{"formula": "Ru(0001) surface with a 1/4 ML p(2×2) oxygen adlayer in hcp hollow sites", "case": "C atom (bonded to 3 H and Si; one of 3 alike) of intact adsorbed trimethyl(pyrrolidino)silane, coverage = 0.99/nm2", "xc": "PBEsol ΔSCF on r2SCAN+rVV10 geometries", "remark": "not checked against measurements; the hole is probably overscreened in this small cell; a charge-transfer final state, so the main line may lie higher", "core-level C 1s binding-energy shift (relative to C bonded to 3 H and Si in gaseous SiMe3(NC4H8), after adding the adsorbate-free surface's work function) [eV]": 0.34}
{"formula": "clean m-HfO2(-111)", "case": "C atom (bonded to 2 O and C, and to O of the surface) of intact adsorbed EtCOOH, coverage = 0.76/nm2", "xc": "HSE06 ΔSCF on r2SCAN+rVV10 geometries", "remark": "not checked against measurements; at best metastable, as a reacted form is lower; a bond of the surface opens", "C 1s binding energy shift referenced to gas-phase C2H5COOH (C bonded to 2 O and C) [eV]": -0.73}
{"formula": "(101) face of alpha-cristobalite SiO2 carrying 4.9 hydroxyls per square nanometre as single silanols", "case": "C atom (in a molecule with no bond to the surface; bonded to 2 H, C and P; one of 3 alike) of intact adsorbed PEt3, coverage = 0.61/nm2", "xc": "r2SCAN ΔSCF on r2SCAN+rVV10 geometries", "remark": "not checked against measurements", "core-level C 1s binding-energy shift (relative to C bonded to 2 H, C and P in gaseous PEt3) [eV]": 0.18, "initial-state part of the C 1s shift (relative to C bonded to 2 H, C and P in gaseous PEt3) [eV]": 0.73, "final-state (screening) part of the C 1s shift (relative to C bonded to 2 H, C and P in gaseous PEt3) [eV]": -0.55}
{"formula": "pristine Rh(111)", "case": "C atom (bonded to 3 H and Si; one of 2 alike) of intact adsorbed SiMe2Cl2, coverage = 1.01/nm2", "xc": "PBEsol ΔSCF on r2SCAN+rVV10 geometries", "remark": "not checked against measurements; at best metastable, as a reacted form is lower; the hole is probably overscreened in this small cell", "core-level C 1s binding-energy shift (relative to C bonded to 3 H and Si in gaseous SiMe2Cl2, after adding the adsorbate-free surface's work function) [eV]": -0.82}
{"formula": "β-Si3N4(0001) termination carrying 6.0 NH2 + 6.0 NH per nm²", "case": "C atom (in a molecule with no bond to the surface; bonded to 3 H and N; one of 8 alike) of intact adsorbed Sn(NMe2)4, coverage = 0.67/nm2", "xc": "r2SCAN ΔSCF on r2SCAN+rVV10 geometries", "remark": "not checked against measurements", "C 1s binding energy shift with respect to C bound to 3 H and one N in gas-phase TDMASn [eV]": -0.49, "initial-state C 1s CLS (ref.: C bonded to 3 H and N in gas-phase Sn(NMe2)4) [eV]": 0.26, "screening contribution to the C 1s binding-energy shift relative to C bonded to 3 H and N in tetrakis(dimethylamido)tin vapour [eV]": -0.75}
{"formula": "hydroxyl-terminated hexagonal La2O3(0001) with a surface OH density of 10.0 nm⁻²", "case": "C atom (in C7H11HfN; bonded to 3 H and N; one of 2 alike) of the adsorbed product of the step O-H* + O-Hf(C5H5)(NMe2)2* → (O)2Hf(C5H5)(NMe2)* + HNMe2 (earlier: HfCp(NMe2)3 binds at O-H and loses NMe2 as HNMe2), coverage = 0.83/nm2", "xc": "PBEsol ΔSCF on r2SCAN+rVV10 geometries", "remark": "not checked against measurements; one of several forms of this termination; the surface is metastable, as it has a lower form; the product may have lower forms; a little less sure, as it converged slowly", "ΔE_B(C 1s) relative to C bound to one N and 3 H in gaseous (C5H5)Hf[N(CH3)2]3 [eV]": -0.99}
{"formula": "surface-hydroxylated m-ZrO2(-111) (4.5 OH_br/nm²)", "case": "C atom (bonded to 3 H and S) of intact adsorbed MeSH, coverage = 0.75/nm2", "xc": "PBEsol ΔSCF on r2SCAN+rVV10 geometries", "remark": "not checked against measurements; at best metastable, as a reacted form is lower", "core-level C 1s binding-energy shift (relative to C bonded to 3 H and S in gaseous MeSH) [eV]": -1.15}
{"formula": "hydroxylated anatase TiO2(001), with 4.7 terminal OH per nm²", "case": "C atom (in C7H20NSi, which has no bond to the surface; bonded to 3 H and C; 4.3 Å above the adsorbate-free surface's top heavy atom) of reacted SiMe3(NEt2) (turned into C7H20NSi (with H from the slab, with no bond to the surface)), coverage 0.78 per nm²", "xc": "HSE06 ΔSCF on r2SCAN+rVV10 geometries", "remark": "not checked against measurements; the real surface's full reconstruction is left out; other products may be lower", "core-level C 1s binding-energy shift (relative to C bonded to 3 H and C in gaseous SiMe3(NEt2)) [eV]": 1.51}
{"formula": "TiSi2(001) (Strukturbericht C54, clean surface)", "case": "C atom (in C6MoO5; bonded to O and Mo; C-O 1.18 Å, C-Mo 2.02 Å) of reacted Mo(CO)6 (split into C6MoO5 (on Si and Ti) and O (on Si and Ti)), coverage = 0.64/nm2", "xc": "r2SCAN ΔSCF on r2SCAN+rVV10 geometries", "remark": "not checked against measurements; the thin slab distorts; the surface is metastable, as it has a lower form; other products may be lower", "C 1s core-level shift (work function of the adsorbate-free surface added) with respect to C bound to O and Mo in gaseous molybdenum hexacarbonyl [eV]": -3.34, "initial-state part of the C 1s shift (relative to C bonded to O and Mo in gaseous hexacarbonylmolybdenum, after adding the adsorbate-free surface's work function) [eV]": -0.28, "final-state (screening) part of the C 1s shift (relative to C bonded to O and Mo in gaseous hexacarbonylmolybdenum, after adding the adsorbate-free surface's work function) [eV]": -3.06}
{"formula": "amorphous Al2O3 with 7.2 F atoms/nm²", "case": "C atom (bonded to 3 H and N; one of 4 alike) of intact adsorbed SiMe2(NMe2)2, coverage = 0.90/nm2", "xc": "HSE06 ΔSCF on r2SCAN+rVV10 geometries", "remark": "not checked against measurements; one small patch, and a learned potential made the glass; the surface is metastable, as it has a lower form", "C 1s core-level shift with respect to C bound to 3 H and N in gaseous bis(dimethylamino)dimethylsilane [eV]": 1.58}
{"formula": "O-terminated TiN(111) (1 ML of O on the sites of the next N layer, with H on one third of the O atoms)", "case": "C atom (in C2H5Zn; bonded to 3 H and C) of the adsorbed product of the step O-H* + ZnEt2 → O-ZnEt* + C2H6, coverage = 1.08/nm2", "xc": "RPBE ΔSCF on r2SCAN+rVV10 geometries", "remark": "not checked against measurements; an idealized termination; the product may have lower forms; the hole is probably overscreened in this small cell", "C 1s core-level shift vs. C bonded to 3 H and C in gaseous DEZ (adsorbate-free surface work function added) [eV]": -1.34}
{"formula": "fluorinated wurtzite ZnO(10-10) with 11.9 F per nm²", "case": "C atom (bonded to 2 C and N) of intact adsorbed aniline, coverage = 0.75/nm2", "xc": "HSE06 ΔSCF on r2SCAN+rVV10 geometries", "remark": "not checked against measurements; the surface is metastable, as it has a lower form; a bond of the surface opens", "C 1s CLS (ref. C bonded to N and 2 C in gaseous aniline) [eV]": 0.96}
{"formula": "4H-SiC with SiO2 films on its polar faces", "case": "C atom (bonded to 1 H at 1.09 Å and 3 Si at 1.99 to 2.01 Å; 3.7 Å from the defect's centre; 0.5 Å into the amorphous SiO2 from the interface at the Si face (0001) of 4H-SiC) at an O vacancy (charge 0; 2.7 Å into the amorphous SiO2 from the interface at the Si face (0001) of 4H-SiC) in a stack", "xc": "PBEsol ΔSCF on HSE06 geometries", "remark": "atoms' shifts narrowly missed their lab check; one small model of the interface; includes this model's interface dipole", "C 1s binding energy minus its average over interior sites of the 4H-SiC without the defect [eV]": 0.36, "C 1s ΔBE (initial-state part, ref. mean BE inside 4H-SiC without the defect) [eV]": 0.56, "C 1s final-state shift with respect to the mean line in the interior of pristine 4H-SiC [eV]": -0.20}
{"formula": "MgO(111) (hydroxylated, bridging OH: 13.1 nm⁻²)", "case": "C atom (in C5H7O2, which has no bond to the surface; bonded to H and 2 C) of reacted acetylacetone (enol) (split into C5H7O2 (with no bond to the surface) and H (on O)), coverage = 1.09/nm2", "xc": "r2SCAN ΔSCF on r2SCAN+rVV10 geometries", "remark": "not checked against measurements; other products may be lower", "C 1s core-level shift with respect to the C bound to H and 2 C atoms in gaseous Hacac [eV]": -2.70, "initial-state part of the C 1s shift (relative to C bonded to H and 2 C in gaseous Hacac) [eV]": -1.73, "final-state (screening) part of the C 1s shift (relative to C bonded to H and 2 C in gaseous Hacac) [eV]": -0.97}
{"formula": "adsorbate-free Si(111) (2×2) surface with adatoms and rest atoms", "case": "C atom (in C2H6Al; bonded to 3 H and Al; one of 2 alike) of reacted AlMe3 (split into C2H6Al (on Si) and CH3 (on Si)), coverage = 0.65/nm2", "xc": "r2SCAN ΔSCF on r2SCAN+rVV10 geometries", "remark": "not checked against measurements; the real surface's full reconstruction is left out; other products may be lower", "C 1s binding energy shift relative to C bonded to 3 H and Al in gas-phase trimethylaluminum [eV]": -1.91, "C 1s core-electron binding-energy shift excluding final-state relaxation, relative to C coordinated by 3 H and Al in gas-phase AlMe₃ [eV]": -0.01, "final-state (screening) contribution to the C 1s core-level shift relative to C bonded to 3 H and Al in gaseous AlMe3 [eV]": -1.90}
{"formula": "pristine Cu(111)", "case": "C atom (bonded to 2 H, N and C) of intact adsorbed AlH3(NEtMe2), coverage = 1.14/nm2", "xc": "r2SCAN ΔSCF on r2SCAN+rVV10 geometries", "remark": "not checked against measurements; at best metastable, as a reacted form is lower; the hole is probably overscreened in this small cell", "core-level C 1s binding-energy shift (relative to C bonded to 2 H, N and C in gaseous AlH3(NEtMe2), after adding the adsorbate-free surface's work function) [eV]": -0.93, "final-state (screening) part of the C 1s shift (relative to C bonded to 2 H, N and C in gaseous AlH3(NEtMe2), after adding the adsorbate-free surface's work function) [eV]": -2.01}
{"formula": "0.25 ML O(fcc)/Ir(111)-(2×2)", "case": "C atom (bonded to 3 H and C) of intact adsorbed (1,3-cyclohexadiene)(methylcyclopentadienyl)iridium, coverage = 0.98/nm2", "xc": "RPBE ΔSCF on r2SCAN+rVV10 geometries", "remark": "not checked against measurements; partly dissociated, with a bond stretched by over 18%; a bond of the surface opens", "core-level C 1s binding-energy shift (relative to C bonded to 3 H and C in gaseous Ir(MeCp)(chd), after adding the adsorbate-free surface's work function) [eV]": -0.70}
{"formula": "pristine W(110)", "case": "C atom (bonded to 3 C, and to W of the surface) of intact adsorbed Ru(EtCp)2, coverage = 0.88/nm2", "xc": "PBEsol ΔSCF on r2SCAN+rVV10 geometries", "remark": "not checked against measurements; partly dissociated, with a bond stretched by over 18%", "core-level C 1s binding-energy shift (relative to C bonded to 3 C and Ru in gaseous Ru(EtCp)2, after adding the adsorbate-free surface's work function) [eV]": -1.19}
{"formula": "fluorinated bixbyite In2O3(111) surface (3.4 bridging F/nm²)", "case": "C atom (in C5HF6O2; bonded to O and 2 C; one of 2 alike) of reacted hexafluoroacetylacetone (enol) (split into C5HF6O2 (on In) and H (on O)), coverage = 0.56/nm2", "xc": "PBEsol ΔSCF on r2SCAN+rVV10 geometries", "remark": "not checked against measurements; other products may be lower; less sure, as electrons probably drifted into a level that the hole pulls down", "core-level C 1s binding-energy shift (relative to C bonded to O and 2 C in gaseous Hhfac, a mean over 2 such atoms) [eV]": -1.42}
{"formula": "gaseous dimethylsilane (SiH2Me2)", "case": "C atom (bonded to 3 H and Si; one of 2 alike), molecule in vacuo", "xc": "CCSD(T) with a fixed core hole on r2SCAN+rVV10 geometries", "C 1s chemical shift referenced to the carbon atom bonded to 4 H in the free CH4 molecule [eV]": -0.73}
{"formula": "pristine p(2×2)-reconstructed Ge(100) with buckled dimers", "case": "C atom (bonded to 2 H and 2 C; one of 2 alike) of intact adsorbed Ru(EtCp)2, coverage = 0.78/nm2", "xc": "r2SCAN ΔSCF on r2SCAN+rVV10 geometries", "remark": "not checked against measurements; partly dissociated, with a bond stretched by over 18%", "core-level C 1s binding-energy shift (relative to C bonded to 2 H and 2 C in gaseous Ru(EtCp)2) [eV]": -0.31, "initial-state part of the C 1s shift (relative to C bonded to 2 H and 2 C in gaseous Ru(EtCp)2) [eV]": 1.30, "final-state (screening) part of the C 1s shift (relative to C bonded to 2 H and 2 C in gaseous Ru(EtCp)2) [eV]": -1.61}
{"formula": "pristine Co(0001)", "case": "C atom (bonded to 2 H and 2 C; one of 2 alike) of intact adsorbed BuNH2, coverage = 1.19/nm2", "xc": "PBEsol ΔSCF on r2SCAN+rVV10 geometries", "remark": "not checked against measurements; the hole is probably overscreened in this small cell", "core-level C 1s binding-energy shift (relative to C bonded to 2 H and 2 C in gaseous BuNH2, a mean over 2 such atoms, after adding the adsorbate-free surface's work function) [eV]": -0.51}
{"formula": "pristine Mo(110)", "case": "C atom (in C14H20HfO; bonded to 3 H and Hf, and to 2 Mo of the surface) of reacted Hf(MeCp)2Me(OMe) (rearranged), coverage = 0.65/nm2", "xc": "r2SCAN ΔSCF on r2SCAN+rVV10 geometries", "remark": "not checked against measurements; other products may be lower", "core-level C 1s binding-energy shift (relative to C bonded to 3 H and Hf in gaseous Hf(MeCp)2Me(OMe), after adding the adsorbate-free surface's work function) [eV]": 0.35, "initial-state part of the C 1s shift (relative to C bonded to 3 H and Hf in gaseous Hf(MeCp)2Me(OMe), after adding the adsorbate-free surface's work function) [eV]": 2.95, "final-state (screening) part of the C 1s shift (relative to C bonded to 3 H and Hf in gaseous Hf(MeCp)2Me(OMe), after adding the adsorbate-free surface's work function) [eV]": -2.60}
{"formula": "bare (10-10) face of GaN", "case": "C atom (in C2H7Si; bonded to 3 H and Si; one of 2 alike) of reacted SiHMe3 (split into C2H7Si (on N) and CH3 (on Ga)), coverage = 1.01/nm2", "xc": "HSE06 ΔSCF on r2SCAN+rVV10 geometries", "remark": "not checked against measurements; other products may be lower", "core-level C 1s binding-energy shift (relative to C bonded to 3 H and Si in gaseous SiHMe3) [eV]": -0.65}